| formula | space group | case | theory | remark | A_iso(⁴⁷Ti) [MHz] | A_dip(⁴⁷Ti) (A∥ = A_iso + 2A_dip) [MHz] |
|---|---|---|---|---|---|---|
| rutile TiO2 | P42/mnm | Mo on Ti's site, charge 0, spin 1, about C2h symmetry, nucleus: Ti with 6 O at 1.89 to 2.00 Å, 2.97 Å from the atom with the most spin, mean of 2 alike | PBEsol on HSE06 geometries | hardly checked against measurements for such a metal | -2.65 | 0.13 |